Computed values

CsAg$_{2}$I$_{3}$ [Pnma, orthorhombic] | r2SCAN+rVV10 | number of electrons in occupied 5p states per Cs atom 6.0 | occupied Cs 5p band center relative to the valence band maximum -7.62 eV | number of electrons in occupied 4d states per Ag atom 9.9 | occupied Ag 4d band center relative to the valence band maximum -2.92 eV | number of electrons in occupied 5p states per I atom 5.5 | occupied I 5p band center relative to the valence band maximum -1.70 eV
Na$_{2}$Au [I4/mcm, tetragonal] | r2SCAN | D(E$_{F}$) with spin-orbit interaction 0.30 per eV per atom
thiodithiazyl dichloride [P2$_{1}$, monoclinic] | r2SCAN+rVV10 | hull distance 297 meV/atom | crystal binding energy relative to isolated atoms 2.93 eV atom⁻¹ | density 2.21 g/cm³
HfTiSb [P4/nmm, tetragonal] | r2SCAN | average QTAIM charge of Hf 1.18 e | average QTAIM charge of Ti 0.74 e | average QTAIM charge of Sb -1.92 e
Sc2Ga3Sn3 [Pmmm] | r2SCAN | D(E$_{F}$) with spin-orbit interaction 0.42 per eV per atom
K$_{3}$Ce$_{2}$TiS$_{6}$ [C2/m, monoclinic] | r2SCAN+rVV10 | electron effective mass for density of states calculations 3.1 m₀ | effective density of states for electrons at T = 300 K 1.4e+20 cm⁻³ | ΔE to next CB (same spin) 0.05 eV | density of states effective mass of holes 26 m₀ | effective DOS N$_{v}$ (T = 300 K) 3.3e+21 cm⁻³ | E(VB) − E(VB−1) in the spin channel of the valence-band maximum 0.03 eV
ZrTiMoRh [P4mm, tetragonal] | r2SCAN | ε$_{2}$^inter(3 eV) 18 | ε$_{2}$^inter(5 eV) 12
Mn$_{3}$VI$_{8}$ [R-3m, rhombohedral] | r2SCAN+U+rVV10 | hull distance 0.0 meV/atom | density 5.05 g/cm³ | formation enthalpy with spin-orbit coupling -0.811 eV atom⁻¹
CaCu$_{2}$F$_{8}$ [I422, tetragonal] | r2SCAN + spin-orbit coupling | SOC-induced valence-band spin splitting 0.00 meV | spin splitting Δ$_{CB}$ 0.00 meV
lithiomarsturite (LiCa$_{2}$Mn$_{2}$Si$_{5}$O$_{14}$(OH)) | r2SCAN+U | C$_{44}$ 69.9 GPa | C$_{55}$ 42.2 GPa | C$_{66}$ 37.3 GPa | C$_{14}$ 0.8 GPa | C$_{15}$ 9.2 GPa | C$_{16}$ 6.2 GPa
CuCr2O6 [P-1] | r2SCAN+U shifted to the HSE06 gap | refractive index at 589 nm at 11° to the c axis 2.59 | 589 nm refractive index along an indicatrix axis inclined at 42° to a 2.74 | refractive index at 589 nm for light polarized at 34° to b 3.42
ZnMnSnSe4 [Imma] | r2SCAN | C$_{11}$ 94.4 GPa | C$_{12}$ 29.5 GPa | C$_{13}$ 50.2 GPa | C$_{22}$ 115 GPa | C$_{23}$ 54.8 GPa | C$_{33}$ 85.9 GPa
PaRuP [P-6m2, hexagonal], 99Ru Mössbauer spectrum | r2SCAN | Ru isomer shift δ (vs. Ru metal) -0.14 mm/s | Mössbauer quadrupole coupling of ruthenium 1.73 mm/s | EFG V$_{zz}$ (Ru) 22.3 ×10²¹ V/m² | quadrupole asymmetry parameter for ruthenium 0.00
C21H24O11 [P1] | r2SCAN+rVV10 shifted to the HSE06 gap | direct-transition absorption onset at α = 1 × 10⁴ cm⁻¹ 4.45 eV | theoretical absorption edge offset above E$_{g}$ 0.00 eV | direct-transition absorption onset at α = 10 × 10⁴ cm⁻¹ 4.45 eV | direct absorption coefficient at 589 nm 0.00 per μm | theoretical maximum power conversion efficiency of a 0.5 μm thick solar cell from direct absorption 0.0 %
ScNiRuGa [F-43m, cubic] | r2SCAN | shear modulus of elasticity 78.3 GPa | Young's modulus of elasticity 203 GPa | Poisson's ratio (μ) 0.30 | density 8.08 g/cm³ | K 167 GPa | Ranganathan–Ostoja-Starzewski anisotropy index 0.08
Y$_{2}$Sn [P-62m, hexagonal] | r2SCAN | density of states at the Fermi energy 0.35 per eV per atom
Cu$_{3}$ZnCo$_{4}$O$_{12}$ [Im-3, cubic] | r2SCAN+U | magnetization 0.025 T | spin polarization P at the Fermi energy -29 %
Cs$_{3}$LiF$_{4}$ [C2/m, monoclinic] | r2SCAN + spin-orbit coupling | SOC-induced valence-band spin splitting 0.00 meV | valence-band spin-splitting coefficient α 0.00 eV Å | spin splitting Δ$_{CB}$ 0.00 meV | conduction-band spin-splitting coefficient α 0.00 eV Å
PuS [R-3m] | r2SCAN | bulk elastic modulus 77 GPa [lab value: PuS (Fm-3m): bulk modulus 119 GPa]
Y$_{2}$Cu$_{4}$P$_{5}$ [I4/mmm, tetragonal] | r2SCAN | resistivity × MFP, worst axis 159 ×10⁻¹⁶ Ω m²
La(SeO$_{3}$)F [P2$_{1}$/m, monoclinic] | r2SCAN (remark: elastically unstable) | C$_{46}$ -6.6 GPa
Ti5Sn3As [P63/mcm] | r2SCAN | Re ε$_{r}$ at 633 nm wavelength 1.7 | imaginary part of the dielectric function at 633 nm 17
V$_{2}$Mo$_{2}$O$_{11}$ [R-3m, rhombohedral] | r2SCAN+rVV10 | m$_{e}$* (∥ ab) 0.83 m₀ | electron effective mass along the c axis 1.3 m₀
sinhalite (MgAlBO$_{4}$) | r2SCAN shifted to the HSE06 gap | n(0) 1.65 | high-frequency dielectric constant 2.73 | refractive index n (λ = 589 nm) 1.66 | zero-frequency electronic birefringence Δn(0) 0.010 | birefringence at 589 nm 0.010 | Abbe value 97 [lab value: refractive index 1.68 (sinhalite, at 589 nm, mean index), size of the birefringence 0.038 (sinhalite, single crystal, at 589 nm, natural gem)]
Ba$_{2}$Yb(BO$_{3}$)$_{2}$Cl [P2$_{1}$/m, monoclinic] | r2SCAN | band-gap shift per unit pressure 22.3 meV/GPa | theoretical band gap volume deformation potential -1.60 eV | theoretical a$_{V}$ (lowest direct gap) -0.54 eV | logarithmic volume derivative of the magnetic moment 0.01 | K 71.9 GPa
Ra$_{3}$CaSn$_{2}$O$_{6}$ [P-3m1, trigonal], 119Sn Mössbauer spectrum | r2SCAN | chemical isomer shift of tin relative to SnO$_{2}$ or CaSnO$_{3}$ 1.79 mm/s | electric quadrupole splitting at the tin nucleus 2.02 mm/s | EFG V$_{zz}$ (Sn) -24.4 ×10²¹ V/m² | quadrupole asymmetry parameter for tin 0.00
C$_{10}$H$_{10}$N$_{2}$O$_{6}$ [P2$_{1}$/c, monoclinic] | r2SCAN+rVV10 | electron effective mass for density of states calculations 8.9 m₀ | effective density of states for electrons at T = 300 K 6.7e+20 cm⁻³ | E$_{CB2}$ − E$_{CB1}$ 0.00 eV | effective mass (holes) 3.7 m₀ | density of states effective mass of holes 4.0 m₀ | effective DOS N$_{v}$ (T = 300 K) 2e+20 cm⁻³
Cs$_{2}$CdThO$_{4}$ [P2/m, monoclinic] | r2SCAN | hole effective mass at 3° from the normal to the bc plane 1.3 m₀ | hole effective mass along b 1.7 m₀ | effective mass of holes at 3° to the c-axis 4.9 m₀
SrAg3Au [I4mm] | r2SCAN | ħω_p (intraband, unscreened) 5.25 eV | smallest principal Drude plasma energy ħω_p 4.87 eV | first (lowest) plasmon energy 7.58 eV | quasi-static Q$_{LSPR}$ (−ε$_{1}$/ε$_{2}$) at 633 nm 0.57 | total solar absorptance of an opaque surface 30 % | light transmittance τ$_{v}$ of a 10 nm layer 39 %
YTeSe [Immm, orthorhombic] | r2SCAN+rVV10 | volume-normalized absorption cross section of a small nanosphere in water (400–700 nm) 14 μm²/μm³ | volume-normalized absorption cross section of a small nanosphere in water (700–1350 nm) 2.1 μm²/μm³
ScHf$_{5}$N$_{6}$ [C2/m, monoclinic] | r2SCAN | density of states at the Fermi energy 0.28 per eV per atom
LiCo$_{2}$TeO$_{6}$ [P1, triclinic] | r2SCAN+U | electron band mass 5.50 m₀